Simulation summary

r2SCAN+rVV10 run on ordered In0.75Al0.25As (210) (P-43m, No. 215) finished: E_surf = 0.98 J/m^2
r2SCAN+rVV10 run on Al2SnTe (110) (I-42d, No. 122) finished: E_surf = 0.68 J/m^2
r2SCAN run on Nb6IrGa (Pm-3), (221) surface finished: E_surf = 2.58 J/m^2
r2SCAN run on YNbN2 (10-10) (P6_3/mmc, No. 194) finished: E_surf = 2.07 J/m^2
r2SCAN run on Ca2TaMoO6 (100) (P2_1/c, No. 14) finished: E_surf = 1.53 J/m^2
r2SCAN run on vanadium arsenide (VAs) (Cmcm, No. 63), (111) slab finished: E_surf = 1.36 J/m^2
r2SCAN run on SrLa7Cu4Sn4O24 (10-1) (Pm, No. 6) finished: E_surf = 1.14 J/m^2
r2SCAN run on B20 rhenium monosilicide (111) finished: E_surf = 2.45 J/m^2